Simulation summary

Formula; Case; Functional; Remark; Result
polar orthorhombic (Pca21) Hf0.5Zr0.5O2 with Li on 6.25% of the cation sites and compensating vacancies on 4.69% of the O sites; stress-free, one quasi-random Hf15Zr15Li2O61 cell, single domain, axis 1 the long one and 3 along the polarization as counted from fluorite; DFT (PBEsol); "not checked against measurements; the polar phase is strongly distorted"; "piezoelectric modulus d31 6.9 pm/V; piezoelectric modulus d32 -5.3 pm/V; piezoelectric modulus d15 3.7 pm/V; piezoelectric modulus d24 15.1 pm/V"
cubic diamond (carbon); argon interstitial (Ar_i), zero net charge; r2SCAN + T-matrix and Boltzmann transport; this method missed its lab check; "κL at 300 K with 1 × 10¹⁷ defects/cm³ 2320 W/(m·K); lattice component of the thermal conductivity at 300 K with 1 × 10¹⁸ defects per cm³ 2170 W/(m·K); κL at 300 K with 1 × 10¹⁹ defects/cm³ 1480 W/(m·K); phonon thermal conductivity at 300 K and a defect density of 1 × 10²⁰ cm⁻³ 589 W/(m·K)"
InGaZnO4; recoiling O atom, layered, Ga/Zn-ordered structure, axes b < a < c, bonded to 3 In and 1 Zn, 182-atom cell at 0 K, kicked along [-0.12 -1 0.98], 48° from pointing at a bonded neighbour, on a line that passes 0.6 Å from the Ga atom 4.5 Å ahead, one trajectory after a recoil of 15.7 eV; r2SCAN molecular dynamics; may be off, as a trajectory didn't conserve energy well; "closest approach between any two indium atoms in the cell 3.06 angstrom; minimum In–O pair separation r_min attained in the simulation box 1.69 angstrom; minimum In–Zn pair separation r_min attained in the simulation box 3.32 angstrom; closest approach between any two oxygen atoms in the cell 1.78 angstrom; minimum O–Zn pair separation r_min attained in the simulation box 1.74 angstrom; closest approach between any two zinc atoms in the cell 3.00 angstrom"
gaseous SbO; name: antimony monoxide; binary-encounter-Bethe (BEB) theory on Hartree-Fock orbitals with an ωB97M-V threshold; not checked against measurements; "Maxwellian electron-impact ionization rate coefficient at Te = 2 eV 3.3e-16 m³/s; Maxwellian electron-impact ionization rate coefficient at Te = 3 eV 2.1e-15 m³/s"